DFT results

| crystal | space group | method | result |
|---|---|---|---|
| Sr3Al2Ge2 | Immm | r²SCAN | interband ε2 (0.5 eV) 4.5; interband ε2 (0.75 eV) 5.0; interband ε2 (1 eV) 8.4; interband ε2 (1.25 eV) 9.2; interband ε2 (1.5 eV) 8.6; interband ε2 (2 eV) 14 |
| Zr5Si2Sb | I4/mcm | r²SCAN | interband ε2 (3 eV) 12; interband ε2 (5 eV) 10 |
| La2BeSb4 | P-4m2 | r2SCAN+rVV10 | interband ε2 (0.5 eV) 26; interband ε2 (0.75 eV) 21; interband ε2 (1 eV) 16; interband ε2 (1.25 eV) 12; interband ε2 (1.5 eV) 11; interband ε2 (2 eV) 13 |
| Nb2NiP | P2_1/m | r²SCAN | interband ε2 (0.5 eV) 45; interband ε2 (0.75 eV) 33; interband ε2 (1 eV) 32; interband ε2 (1.25 eV) 31; interband ε2 (1.5 eV) 30; interband ε2 (2 eV) 23 |
| CaPtZnGa2 | Imm2 | r²SCAN | interband ε2 (3 eV) 7.9; interband ε2 (5 eV) 6.3 |
| Ho4NiGa12 | Im-3m | r²SCAN | interband ε2 (3 eV) 18; interband ε2 (5 eV) 7.3 |
| Ag2CdSnS4 | Pm | r2SCAN+rVV10 | interband ε2 (0.5 eV) 2.9; interband ε2 (0.75 eV) 2.3; interband ε2 (1 eV) 2.0; interband ε2 (1.25 eV) 1.6; interband ε2 (1.5 eV) 1.5; interband ε2 (2 eV) 2.1 |
| ordered Ba0.5Ca0.5CuZn | P-3m1 | r²SCAN | interband ε2 (3 eV) 6.4; interband ε2 (5 eV) 4.0 |
| V12WSi3 | Pmmm | r²SCAN | interband ε2 (3 eV) 20; interband ε2 (5 eV) 10 |
| BaScZn4 | P6/mmm | r²SCAN | interband ε2 (3 eV) 11; interband ε2 (5 eV) 6.8 |
| Hf3Rh | P4/mmm | r²SCAN | interband ε2 (3 eV) 11; interband ε2 (5 eV) 10 |
| Ba3Zn4Al4 | I-43m | r²SCAN | interband ε2 (0.5 eV) 35; interband ε2 (0.75 eV) 56; interband ε2 (1 eV) 44; interband ε2 (1.25 eV) 25; interband ε2 (1.5 eV) 21; interband ε2 (2 eV) 18 |
| Pd2PtCu5 | I4/mmm | r²SCAN | interband ε2 (0.5 eV) 103; interband ε2 (0.75 eV) 56; interband ε2 (1 eV) 40; interband ε2 (1.25 eV) 29; interband ε2 (1.5 eV) 24; interband ε2 (2 eV) 17 |
| Ag2AuSn2 | P-1 | r²SCAN | interband ε2 (3 eV) 11; interband ε2 (5 eV) 4.8 |
| NaSr3Mg8 | R3m | r²SCAN | interband ε2 (0.5 eV) 77; interband ε2 (0.75 eV) 52; interband ε2 (1 eV) 33; interband ε2 (1.25 eV) 24; interband ε2 (1.5 eV) 16; interband ε2 (2 eV) 7.1 |
| Sc8C3OS3 | R-3m | r²SCAN | interband ε2 (0.5 eV) 38; interband ε2 (0.75 eV) 22; interband ε2 (1 eV) 8.3; interband ε2 (1.25 eV) 6.0; interband ε2 (1.5 eV) 3.6; interband ε2 (2 eV) 5.5 |
| La2Ag3Zn4In | P-4m2 | r²SCAN | interband ε2 (0.5 eV) 115; interband ε2 (0.75 eV) 52; interband ε2 (1 eV) 35; interband ε2 (1.25 eV) 21; interband ε2 (1.5 eV) 15; interband ε2 (2 eV) 13 |
| Sc3BiSb2 | C2/c | r2SCAN+rVV10 | interband ε2 (3 eV) 15; interband ε2 (5 eV) 7.6 |
| Rh4Zn | I4/m | r²SCAN | interband ε2 (0.5 eV) 185; interband ε2 (0.75 eV) 113; interband ε2 (1 eV) 101; interband ε2 (1.25 eV) 87; interband ε2 (1.5 eV) 66; interband ε2 (2 eV) 36 |
| CaAg4Al4 | I4/m | r²SCAN | interband ε2 (3 eV) 14; interband ε2 (5 eV) 3.1 |
| Ti2InS | R3m | r²SCAN | interband ε2 (0.5 eV) 24; interband ε2 (0.75 eV) 26; interband ε2 (1 eV) 37; interband ε2 (1.25 eV) 29; interband ε2 (1.5 eV) 25; interband ε2 (2 eV) 23 |
| Cu2PdSnS4 | I-42m | r²SCAN | interband ε2 (0.5 eV) 36; interband ε2 (0.75 eV) 14; interband ε2 (1 eV) 7.7; interband ε2 (1.25 eV) 4.5; interband ε2 (1.5 eV) 5.6; interband ε2 (2 eV) 4.9 |
| CsPaPt2Sb2 | P-3m1 | r2SCAN+rVV10 | interband ε2 (3 eV) 9.6; interband ε2 (5 eV) 8.3 |
| Ta2Pt9Cu | P4/mmm | r²SCAN | interband ε2 (3 eV) 25; interband ε2 (5 eV) 8.1 |